Calculated properties

Calculations on C on Si's site next to interstitial C in 4H-SiC [P63mc] (4H polytype, charge -1, spin 1/2, on the quasi-cubic site of Si, about Cs symmetry, nucleus: C with 1 C at 1.54 Å and 3 Si at 1.88 to 1.99 Å, 1.54 Å from the atom with the most spin) with HSE06 yield a carbon-13 contact hyperfine coupling of -20.6 MHz, an anisotropic ¹³C HFC A_aniso (A∥ = A_iso + 2A_aniso) of 2.23 MHz, a Voronoi spin population of the atom of 0.021 electrons, a spin-up minus spin-down s occupation in the atom's PAW sphere of -0.003 electrons and a site-projected net spin of p character (PAW sphere) of -0.006 electrons.